Computed values

| compound | space group | case | theory | remark | result |
|---|---|---|---|---|---|
| AsBaPS$_{8}$Ti | P3 | - | r2SCAN meta-GGA | - | m$_{h}$* (harmonic average over directions) 1.153 m_0; mixing energy relative to BaTiP$_{2}$S$_{8}$ and BaTiAs$_{2}$S$_{8}$ in the P$\bar{3}$ structure 1.295 meV/atom |
| ordered Mg$_{0.5}$Zn$_{0.5}$CN$_{2}$ | R$\bar{3}$m | 1 + 1 superlattice | mBJ | - | m$_{h}$* (harmonic average over directions) 1.425 m_0 |
| AgCd2GaSe3S | Cm | - | r2SCAN meta-GGA | - | m$_{h}$* (harmonic average over directions) 0.334 m_0; highest Γ-point phonon frequency of the simulation cell 322.4 1/cm; mixing energy relative to AgCd$_{2}$GaS$_{4}$ and AgCd$_{2}$GaSe$_{4}$ in the I$\bar{4}$2m structure 2.685 meV/atom |
| LiAgPb2Br6 | R3 | - | r2SCAN meta-GGA | doubtful | m$_{h}$* (harmonic average over directions) 2.773 m_0 |
| CuS$_{6}$Y$_{3}$ | P$\bar{1}$ | - | r²SCAN+D3(BJ)-ATM | doubtful: the gap is so narrow that the bands may be inverted | m$_{h}$* (harmonic average over directions) 0.511 m_0 |
| AgBaGeNaSe$_{4}$ | I$\bar{4}$ | - | r²SCAN+rVV10 | - | m$_{h}$* (harmonic average over directions) 1.054 m_0 |
| ordered KSe$_{0.75}$S$_{0.25}$ | P3m1 | - | r2SCAN meta-GGA | - | m$_{h}$* (harmonic average over directions) 1.010 m_0; highest Γ-point phonon frequency of the simulation cell 356.5 1/cm; mixing energy relative to KS and KSe in the P63/mmc structure 5.020 meV/atom |
| Bi$_{3}$S$_{3}$ScTe$_{3}$ | Pm | - | MS-B86bl | - | m$_{h}$* (harmonic average over directions) 0.277 m_0 |
| ordered Cs$_{0.25}$Rb$_{0.75}$CaAs$_{0.5}$Sb$_{0.5}$ | I4mm | - | r2SCAN meta-GGA | doubtful | m$_{h}$* (harmonic average over directions) 3.472 m_0 |
| Hg$_{3}$PbS$_{5}$Zn | R3m | - | r²SCAN+rVV10 | - | m$_{h}$* (harmonic average over directions) 0.228 m_0 |
| S$_{5}$SnSr$_{4}$ | I4/mmm | - | DFT (PBEsol) | - | m$_{h}$* (harmonic average over directions) 0.142 m_0; modulus of rigidity (Hill average) 32.53 GPa; modulus of elasticity (Hill average) 81.43 GPa; elastic constant C$_{11}$ 98.51 GPa; elastic constant C$_{12}$ 47.56 GPa |
| Al$_{3}$AsP$_{2}$ | C222 | - | r2SCAN meta-GGA | - | m$_{h}$* (harmonic average over directions) 0.330 m_0 |
| Ag$_{2}$BeBr$_{4}$ | I$\bar{4}$2m | - | GFN1-xTB (tight binding) | - | m$_{h}$* (harmonic average over directions) 1.646 m_0; modulus of rigidity (Hill average) 4.16 GPa; modulus of elasticity (Hill average) 11.57 GPa; elastic constant C$_{11}$ 19.10 GPa; elastic constant C$_{12}$ 14.57 GPa |
| Bi$_{2}$F$_{8}$Mg | C2/m | - | rVV10 | - | m$_{h}$* (harmonic average over directions) 1.973 m_0; modulus of rigidity (Hill average) 25.92 GPa; modulus of elasticity (Hill average) 69.85 GPa; highest Γ-point phonon frequency of the simulation cell 527.7 1/cm; Voigt-Reuss-Hill Poisson ratio ν$_{VRH}$ 0.347 |
| Ba2CN2BrCl | Cm | - | DFT-LDA | doubtful | m$_{h}$* (harmonic average over directions) 2.250 m_0 |
| ordered CaS$_{0.8}$Se$_{0.2}$ | C2/m | - | DFT (PBEsol) | - | m$_{h}$* (harmonic average over directions) 0.495 m_0; modulus of rigidity (Hill average) 40.36 GPa; modulus of elasticity (Hill average) 98.72 GPa; Voigt-Reuss-Hill Poisson ratio ν$_{VRH}$ 0.223; polycrystalline longitudinal sound velocity 6.191 km/s |
| HNSr | Cmcm | - | EV93 | - | m$_{h}$* (harmonic average over directions) 0.672 m_0 |
| F$_{8}$Ge$_{2}$Ti | C2/m | - | vdW-DF-cx | - | m$_{h}$* (harmonic average over directions) 1.195 m_0 |
| Ba$_{2}$Bi$_{2}$O$_{2}$S$_{2}$Te | C2/m | - | HSE12s | doubtful | m$_{h}$* (harmonic average over directions) 0.552 m_0 |
| Br$_{2}$ClHRb$_{4}$ | P2/m | - | r²SCAN+D4 | doubtful | m$_{h}$* (harmonic average over directions) 4.898 m_0 |
| Ag$_{3}$As$_{2}$O$_{8}$Sc | C2/m | - | LAK | doubtful | m$_{h}$* (harmonic average over directions) 4.051 m_0 |
| ordered In$_{0.4}$Ga$_{0.6}$As$_{0.8}$P$_{0.2}$ | Cm | - | HSE06 hybrid DFT | - | m$_{h}$* (harmonic average over directions) 0.132 m_0; mixing energy relative to Ga$_{5}$As$_{4}$P and In$_{5}$As$_{4}$P in the Imm2 structure 18.08 meV/atom |
| pseudocubic P$_{4}$Si$_{3}$ | P$\bar{4}$3m | - | MGGAC | - | m$_{h}$* (harmonic average over directions) 0.350 m_0 |
| Lu$_{2}$N$_{2}$O$_{3}$Sc$_{2}$ | Cm | - | r2SCAN meta-GGA | doubtful | m$_{h}$* (harmonic average over directions) 2.789 m_0 |
| PRbZn | P$\bar{6}$m2 | - | r2SCAN meta-GGA | - | m$_{h}$* (harmonic average over directions) 0.260 m_0 |
| Sr2MnTeO6 | I4/m | - | HSE06 hybrid DFT | not the ground state; doubtful | m$_{h}$* (harmonic average over directions) 0.780 m_0 |
| NaLiMgSe2 | I-4m2 | - | DFT (PBEsol) | - | m$_{h}$* (harmonic average over directions) 0.725 m_0 |
| CaMg$_{2}$P$_{2}$ | P$\bar{3}$m1 | - | r2SCAN meta-GGA | - | m$_{h}$* (harmonic average over directions) 0.376 m_0; highest Γ-point phonon frequency of the simulation cell 329.7 1/cm |
| I$_{2}$SSr$_{2}$ | P$\bar{3}$m1 | - | r²SCAN+D4 | - | m$_{h}$* (harmonic average over directions) 0.772 m_0 |
| Ba2SrO3 | Immm | - | r²SCAN+D3(BJ)-ATM | doubtful | m$_{h}$* (harmonic average over directions) 0.978 m_0 |
| ordered CuBS$_{0.5}$Te$_{0.5}$Se | C2 | - | WC | - | m$_{h}$* (harmonic average over directions) 0.260 m_0 |
| GeMgO$_{3}$SZn$_{2}$ | Pmm2 | - | DFT (PBEsol) | doubtful | m$_{h}$* (harmonic average over directions) 3.191 m_0 |